Computed values

At the OFR2 level, a neutral O vacancy defect (Vac<sub>O</sub>) in BaPtBiO<sub>6</sub> (No. 149) (27-atom host supercell) shows a mean density of states in a window of roughly ±0.4 eV centred on E<sub>F</sub> of 0.524 states/eV per atom.